Benchmark for BiF3-type PrH3

Density
- calculated, r2SCAN: 5.79 g/cm³
- experiment: 5.56 g/cm³ (fcc)
- experiment: 5.813 g/cm³ (X-ray)